First-principles data

Task: estimate the r2SCAN result for off-center C_Ni paired with off-center O_Ni in nickel monoaluminide (NiAl) (Pm-3m, #221) (CsCl structure type, 108-site cell, pair separation 5.20 Å (site separation 4.96 Å), no common host neighbour, C with 1 Ni and 4 Al neighbours, O with 4 Al and 1 Ni neighbours).
Answer: relaxation volume change ΔV_rel on pairing 0.0 Å3, largest shift in position of any host atom 0.29 Å, partial charge on carbon from Bader analysis -2.42 e, shortest carbon-nickel distance 1.95 Å, distance of the carbon atom from its nominal lattice position 1.12 Å and partial charge on oxygen from Bader analysis -1.71 e

Task: estimate the r2SCAN result for the Pt_Ni–O_Ni pair (with O off-center) in nickel monosilicide (NiSi) (Pnma, #62) (MnP structure type, 96-site cell, separated by 2.84 Å (2.65 Å between the unrelaxed lattice sites), 1 common host neighbour(s), O with 3 Si neighbours).
Answer: relaxation volume change ΔV_rel on pairing 0.2 Å3, largest shift in position of any host atom 0.31 Å, partial charge on platinum from Bader analysis -1.57 e, shortest platinum-silicon distance 2.39 Å, distance of the platinum atom from its nominal lattice position 0.08 Å and partial charge on oxygen from Bader analysis -1.73 e